Calculated properties

SrCa₃Rh (space group P1̄), neutral Ca vacancy (10-fold site), supercell size: 30 atoms, reference: pure elements by PET-MAD-S 1.6 (machine-learned potential) -> ΔEf 1.46 eV
AgH₂SO₅ (space group P1̄), neutral Ag vacancy (site 2 of 2), supercell size: 36 atoms, reference: pure elements by PET-OMat-S (machine-learned potential) -> ΔEf 1.79 eV
Mg₂Zn₂STe₃ (space group Pm), neutral Zn vacancy (site 2 of 2), supercell size: 32 atoms, reference: pure elements by PBEsol -> ΔEf 2.68 eV
ordered In₀.₇₅Ga₀.₂₅As (space group P3m1), neutral Ga on the In site (site 2 of 3), supercell size: 32 atoms, reference: pure elements by r2SCAN+SOC (remark: doubtful: it includes the strain energy of another functional's geometry) -> ΔEf -0.03 eV
Nb4Ir3Rh (space group Pmmm), neutral B interstitial, 32-atom cell, from the pure elements by LDA (remark: doubtful: it includes the strain energy of another functional's geometry) -> ΔEf -0.51 eV
Y₃NiAl₃ (space group P1̄), neutral Al vacancy (next to 2 Al and 3 Ni), supercell size: 28 atoms, reference: pure elements by MACE-MPA-0 (machine-learned potential) -> ΔEf 2.07 eV
Zr₅Sb₃P (space group P6₃/mcm), neutral Sb on the Zr site (17-fold site), supercell size: 36 atoms, reference: pure elements by r²SCAN -> ΔEf 3.95 eV
ordered MoS₁.₇₅Te₀.₂₅ (space group P3m1), neutral S vacancy (site 3 of 7), supercell size: 36 atoms, reference: pure elements by r²SCAN (remark: doubtful: it includes the strain energy of another functional's geometry) -> ΔEf 3.14 eV
Sr₈Pd₅Au (space group I4̄), neutral Sr vacancy (next to 3 Pd), supercell size: 28 atoms, reference: pure elements by HSE06 (remark: doubtful: it includes the strain energy of another functional's geometry) -> ΔEf 1.33 eV
Bi4Sb2SeTe8, neutral Bi vacancy (next to 2 Se and 4 Te) in a sheet, 30-atom cell, from the pure elements by r²SCAN (remark: doubtful: the cell, or its vacuum, may be too small for this result) -> ΔEf 1.95 eV
CaMg₈Cu₄ (space group C2/m), neutral interstitial H atom, supercell size: 26 atoms, reference: pure elements by PET-OMat-S (machine-learned potential) -> ΔEf -0.22 eV
Ca₂Rh₆B (space group Fm3̄m), neutral Rh vacancy, supercell size: 36 atoms, reference: pure elements by PET-OMAD-S (machine-learned potential) -> ΔEf 1.24 eV